First-principles data

In5AlSb6 in P1, Cd substituting for In (site 1 of 5), 1 in 10 / GGA-PBE / lattice constant a 4.620 Å / lattice constant b 8.016 Å / lattice constant c 12.31 Å / mean distance from the doped site to its 4 nearest neighbours 2.831 Å / change in volume per atom -0.578 %
MoW3S5Se3 in Cm, #8, arsenic substituting for selenium (site 1 of 3), 1 out of 6 / PBE+D3(BJ) / lattice constant a 24.99 Å / lattice constant b 3.209 Å / lattice constant c 5.554 Å / mean distance from the doped site to its 3 nearest neighbours 2.542 Å / change in volume per atom -0.933 %
Ni2Ge (nickel germanide) in P63/mmc, #194 / GGA-PBEsol / lattice constant a 3.972 Å / lattice constant c 5.007 Å / density 9.223 g/cm³ / mean distance to the nearest neighbour 2.363 Å / shortest distance between two atoms 2.293 Å; vs measured: a = 3.95, c = 5.04 Å (NiAs type)
Mo2RuIrO8 (molybdenum ruthenium iridium oxide) in Cmmm, #65 / GGA-PBE / lattice constant a 6.727 Å / lattice constant b 6.808 Å / lattice constant c 5.811 Å